{"compound": "CuHg₂Te₃ (121)", "space_group": "Imm2, orthorhombic", "method": "r2SCAN+rVV10", "surface formation energy [J/m^2]": 0.40}
{"compound": "ZnBeO2", "space_group": "Pna21", "system": "temperature: 300", "method": "r²SCAN", "lattice contribution to the thermal conductivity at room temperature, maximized over direction (Boltzmann equation, r2SCAN functional) [W/(m·K)]": 24.21, "r2SCAN-BTE orientationally averaged lattice thermal conductivity at room temperature in the isotopically pure limit [W/(m·K)]": 24.16, "proportion of heat-carrying phonon scattering due to four-phonon interactions in an r2SCAN BTE calculation at room temperature [%]": 4.0, "phonon mean free path at 50% cumulative lattice thermal conductivity at room temperature (BTE, r2SCAN) [nm]": 193.1, "lattice thermal conductivity along the a axis at room temperature from the Boltzmann transport equation with r2SCAN [W/(m·K)]": 20.71, "lattice thermal conductivity along the b axis at room temperature (BTE, r2SCAN) [W/(m·K)]": 24.02}
{"compound": "UIr₃B₂ (112̄2)", "space_group": "P6/mmm, hexagonal", "method": "r²SCAN", "WF [eV]": 4.05}
{"compound": "YRhGa₃Ge (001)", "space_group": "I4mm, tetragonal", "method": "r²SCAN", "surface formation energy [J/m^2]": 0.89}